Simulation summary

Within DFT (r2SCAN), chlorine substituting for oxygen in amorphous InGaZnO$_4$ (site-averaged value) (remark: a learned potential made the glass; not checked against measurements; some of its traps are shallow in r2SCAN, and may ionise in a larger cell) is found to have a (-/+) charge transition level below the CBM of -0.83 eV.